First-principles data

compound  symmetry  system  theory  remark  result
amorphous InGaZnO4 of low density (5.24 g/cm³)  -  O atom (bonded to 1 In and 3 Zn at 1.97 to 2.22 Å), defect-free, quenched sample 8  HSE06 on r2SCAN geometries  such values missed their lab check; a learned potential made the glass  ¹⁷O quadrupolar coupling constant C_Q -1.99 MHz
gas-phase dissociative electron attachment e⁻ + Ta(NtBu)F3 → Ta(NtBu)F2⁻ + F  -  -  ωB97M-V//ωB97X-D3(BJ)  not checked against measurements  thermodynamic threshold (T = 0 K) 5.01 eV
5-atom Cu cluster on the Co(0001) surface  -  lowest-energy flat-lying configuration  RPBE  -  shortest Cu-Cu distance in the cluster 2.53 Å; nearest-neighbor distance to a surface Co atom 2.47 Å; sum of the Bader charges of the cluster atoms -0.10 e; cluster net spin magnetic moment from Hirshfeld analysis 0.5 μ_B; cluster/support interaction energy with the isolated cluster kept at its adsorbed geometry (positive for attraction) 6.59 eV
Ti-doped polar orthorhombic ZrO$_{2}$ (Pca2₁) with Ti on 6.25% of cation sites  -  film orientation (001), -3% biaxial strain, single quasi-random Zr$_{30}$Ti$_{2}$O$_{64}$ supercell, lowest unconstrained path located for switching 32 formula units  r2SCAN+rVV10  not checked against measurements; the path passes a structure below both polar states  polarization switching barrier 22.1 meV per formula unit
Si-N cleavage reaction in silicon nitride wet etching by aqueous OH⁻ (model cluster Si(NH$_{2}$)$_{2}$(OH)-N(SiH$_{3}$)$_{2}$)  -  associative pathway, 3 additional explicit waters, etchant concentration 1 mol/L  ωB97M-V/SMD//B3LYP-D4  this method missed its lab check; ωB97M-V's Si-N barriers are far below those from measured etch rates  Gibbs free energy barrier at 25 °C (largest rise from the reactants or any preceding minimum) 58.7 kJ/mol; log10 of the per-bond transition state theory rate in s⁻¹ at 25 °C in 1 M etchant 2.5; log10 k$_{Eyring}$ (second order, per bond, k in L mol⁻¹ s⁻¹, dilute limit, 25 °C) 3.9
isolated Ti⁰–Hf⁰ atom pair  -  most stable electronic state found  scalar-relativistic r2SCAN  -  HOMO energy at 0.7 Å -5.43 eV; HOMO energy at 0.8 Å -4.57 eV; HOMO energy at 0.9 Å -4.87 eV; HOMO energy at 1 Å -4.58 eV; HOMO energy at 1.1 Å -3.49 eV; HOMO energy at 1.2 Å -3.32 eV
gaseous (N,N'-diisopropylacetamidinato)copper dimer ([Cu(iPr-amd)]2)  -  Cu atom (bonded to 2 N; one of 2 alike), isolated molecule  HSE06 ΔSCF on r2SCAN+rVV10 geometries  its lab check passed, but lacked some of these elements; its calibration, in a metal, may not carry over; less sure for a transition metal in a compound  Cu 2p3/2 binding energy (referenced to the vacuum level, calibrated to one measured line) 937.54 eV
alpha-gallium sesquioxide  -  B$_{O}$ center  DD-RSH-CAM  -  nearest-neighbour B–Ga distance, charge state -2 1.96 Å; B dopant offset from the lattice site at q = -2 0.03 Å
gaseous W(CO)5(OH2)  -  name: aquapentacarbonyltungsten  binary-encounter-Bethe (BEB) theory on Hartree-Fock orbitals with an ωB97M-V threshold  not checked against measurements; its ionization threshold is unsure; Hartree-Fock's electronic state may differ from DFT's  Maxwellian electron-impact ionization rate coefficient at T$_{e}$ = 2 eV 1.4e-15 m³/s; Maxwellian electron-impact ionization rate coefficient at T$_{e}$ = 3 eV 7.1e-15 m³/s; Maxwellian electron-impact ionization rate coefficient at T$_{e}$ = 5 eV 3.2e-14 m³/s; Maxwellian electron-impact ionization rate coefficient at T$_{e}$ = 10 eV 1.4e-13 m³/s
Fe(CO)5 adsorbed on hydroxylated α-Al2O3(0001), with 15.3 bridging OH per nm²  -  coverage 0.73 per nm², intact  rev-vdW-DF2//r2SCAN+rVV10  not checked against measurements  electronic adsorption energy ΔE$_{ads}$, exothermic negative -0.51 eV
amorphous SiO2  -  one Kr atom, at one cell's lowest site, centred 3.57 Å from the nearest atom of the undisturbed glass, closest contact Kr to O 3.58 Å, at rest  r2SCAN+rVV10  a learned potential made the glass  harmonic vibrational frequency of the guest's highest mode with the glass atoms frozen 30 1/cm; 2nd highest guest harmonic frequency in the frozen-host approximation 20 1/cm
R3m phase of InGaZnO$_{4}$ with tin impurities occupying 4% of the gallium lattice sites (4.9×10²⁰ per cm³)  -  ordered uncharged dopants in a crystal with separate gallium and zinc layers, r2SCAN-optimized lattice of the undoped material, spin-orbit effects ignored  DFT (r2SCAN)  not checked against measurements  calculated bandgap of the undoped material 1.749 eV
polar orthorhombic (Pca21) HfO$_{2}$ with Y on 3.12% of the cation sites and Nb on 3.12% of the cation sites  -  zero external stress, one Hf$_{30}$YNbO$_{64}$ SQS supercell, one domain, index 1 for the long axis and 3 for the polar axis, pointing along P relative to fluorite  hybrid DFT (HSE06)  not checked against measurements  elastic modulus C44 97 GPa; elastic modulus C55 89 GPa; elastic modulus C66 132 GPa
thermal ALD of IrSi on Si-terminated IrSi(011) (axes b < a < c) from IrCl(CO)3, then Si2Cl6, then H2  -  doses: 10 Pa for 2 s then 100 Pa for 10 s then 100 Pa for 10 s, with 5 s purges  a mean-field microkinetic model on RPBE//rev-vdW-DF2 (worse than guessing on published processes)  this model missed its lab check; growth from the precursor alone may be false; the model has no sink for the precursor's carbon, so any that stays limits growth; some by-products' volatility is assumed; saturation is unsure, as dense layers rebuild the surface; no growth of IrSi; that may be false, as this functional puts deposition too far uphill; not yet steady  net GPC (Ir, 100 °C) 0.00 atoms/nm²; net GPC (Si, 100 °C) 0.00 atoms/nm²
isolated C⁰–Na⁰ atom pair  -  unrestricted formalism, lowest electronic state obtained  scalar-relativistic r2SCAN  -  number of spin-up minus spin-down electrons with the atoms 0.7 Å apart 3; number of spin-up minus spin-down electrons with the atoms 0.8 Å apart 1; number of spin-up minus spin-down electrons with the atoms 0.9 Å apart 1; number of spin-up minus spin-down electrons with the atoms 1 Å apart 1; number of spin-up minus spin-down electrons with the atoms 1.1 Å apart 1; number of spin-up minus spin-down electrons with the atoms 1.2 Å apart 1
4H-carborundum  P6$_{3}$mc  B$_{C}$–B$_{C}$ center, 4H polytype, charge -1, spin 1/2, on the quasi-cubic site of C and the quasi-cubic site of C, about Cs symmetry, nucleus: Si with 3 C at 1.89 to 1.90 Å and 1 B at 1.92 Å, 1.92 Å from the atom with the most spin, mean of 2 alike  DD-PBE0 on HSE06 geometries  -  Voronoi atomic spin population ρ 0.003 electrons